First-principles data

compound & space group & theory & result \\
\hline
SrPt$_2$Al & Pnma & r2SCAN meta-GGA & orbital-resolved DOS at E$_F$ for Sr 4d (eV⁻¹ per Sr atom) 0.20; orbital-resolved DOS at E$_F$ for Pt 5d (eV⁻¹ per Pt atom) 0.17; orbital-resolved DOS at E$_F$ for Al 3p (eV⁻¹ per Al atom) 0.33 \\
Zr2S & Pnma & r2SCAN meta-GGA & orbital-resolved DOS at E$_F$ for Zr 4d (eV⁻¹ per Zr atom) 0.76; orbital-resolved DOS at E$_F$ for S 3p (eV⁻¹ per S atom) 0.057 \\
Tl$_2$BaIrO$_6$ & Pmn2$_1$ & r2SCAN meta-GGA & orbital-resolved DOS at E$_F$ for Tl 6s (eV⁻¹ per Tl atom) 0.064; orbital-resolved DOS at E$_F$ for Tl 6p (eV⁻¹ per Tl atom) 0.060; orbital-resolved DOS at E$_F$ for Ba 5d (eV⁻¹ per Ba atom) 0.029; orbital-resolved DOS at E$_F$ for Ir 5d (eV⁻¹ per Ir atom) 0.92; orbital-resolved DOS at E$_F$ for O 2p (eV⁻¹ per O atom) 0.12 \\
Ba$_2$RhIrGe$_2$ & P$\bar{4}$m2 & r2SCAN+rVV10 & orbital-resolved DOS at E$_F$ for Ba 5d (eV⁻¹ per Ba atom) 0.64; orbital-resolved DOS at E$_F$ for Rh 4d (eV⁻¹ per Rh atom) 0.23; orbital-resolved DOS at E$_F$ for Ir 5d (eV⁻¹ per Ir atom) 0.26; orbital-resolved DOS at E$_F$ for Ge 4s (eV⁻¹ per Ge atom) 0.027; orbital-resolved DOS at E$_F$ for Ge 4p (eV⁻¹ per Ge atom) 0.19 \\
PdCuAl$_2$ & P4/mmm & r2SCAN meta-GGA & orbital-resolved DOS at E$_F$ for Pd 4d (eV⁻¹ per Pd atom) 0.11; orbital-resolved DOS at E$_F$ for Cu 3d (eV⁻¹ per Cu atom) 0.057; orbital-resolved DOS at E$_F$ for Al 3p (eV⁻¹ per Al atom) 0.22 \\
BaIr$_2$Al$_2$ & P4/nmm & r2SCAN meta-GGA & orbital-resolved DOS at E$_F$ for Ba 5d (eV⁻¹ per Ba atom) 0.36; orbital-resolved DOS at E$_F$ for Ir 5d (eV⁻¹ per Ir atom) 0.34; orbital-resolved DOS at E$_F$ for Al 3p (eV⁻¹ per Al atom) 0.37 \\
BaPdGa$_3$ & Cmcm & r2SCAN meta-GGA & orbital-resolved DOS at E$_F$ for Ba 5d (eV⁻¹ per Ba atom) 0.36; orbital-resolved DOS at E$_F$ for Pd 4d (eV⁻¹ per Pd atom) 0.20; orbital-resolved DOS at E$_F$ for Ga 4s (eV⁻¹ per Ga atom) 0.042; orbital-resolved DOS at E$_F$ for Ga 4p (eV⁻¹ per Ga atom) 0.31 \\
TlMo$_3$Se$_3$ & P6$_3$/m & r2SCAN meta-GGA & orbital-resolved DOS at E$_F$ for Tl 6s (eV⁻¹ per Tl atom) 0.00; orbital-resolved DOS at E$_F$ for Tl 6p (eV⁻¹ per Tl atom) 0.007; orbital-resolved DOS at E$_F$ for Mo 4d (eV⁻¹ per Mo atom) 0.032; orbital-resolved DOS at E$_F$ for Se 4p (eV⁻¹ per Se atom) 0.004 \\